Q: What does DFT-PBEsol give for LaTi$_2$MgC (P4/mmm)?
A: The cell volume per atom is 19.1 Å3/atom.